Q: What does DFT-HSE06 give for Y_{W} in WYN3 [P2_1/m]?
A: The transition level above valence band (+2/+1) is 0.96 eV, the transition level below conduction band (+2/+1) is 1.43 eV, the transition level above valence band (+1/-3) is 1.33 eV and the transition level below conduction band (+1/-3) is 1.06 eV.

Task: estimate the r²SCAN+rVV10 with HSE06 band edges result for H_{i} in InCuGeSe4 [I-4] (at the defect's most favorable μ limit).
Answer: formation energy with Fermi level at valence band top (charge +1) 0.63 eV, formation energy with Fermi level at valence band top (charge 0) 2.03 eV and formation energy with Fermi level at valence band top (charge -1) 2.97 eV

Task: estimate the DFT-r2SCAN result for B4C (001) [Cm] (2 B termination above BC, from the bulk band edges).
Answer: ionization energy 5.82 eV

Q: What does r²SCAN+rVV10 with HSE06 band edges give for interstitial H in WO2Cl2 [Pmc21] (in the growth that favours it most) (remark: further charges may be stable)?
A: The formation energy with Fermi level in mid gap is -0.14 eV.